Calculated properties

Formula & Symmetry & Theory & Net moment [μB/atom] \\
\hline
NbO4V & #51 & HISS & 0.33 \\